formula & symmetry & system & functional & remark & result \\
\hline
Si(100)-(2×1):H with one H bonded to each Si of every dimer & - & band of the Ru-C stretch of CH bonded to two C and Ru (the higher in wavenumber of 2 such; one mode per cell) at the reacting site after the step Si-H* + RuCp2 → Si-Ru(C5H5)* + CpH, lateral cell size 1.2 nm² & rev-vdW-DF2 & not checked against measurements; the product may have lower forms & surface-normal component of the infrared intensity per cell 0.0 km/mol \\
hexagonal Co (cobalt) & P6_3/mmc & interstitial O diffusion, FM order, highest TS for 3D diffusion, CN(O–Co) = 4 & RPBE & - & closest O-Co contact 1.80 Å; shortest distance from O to any Co site of the undistorted host lattice 1.42 Å; site-to-site distance d for the O jump 1.53 Å \\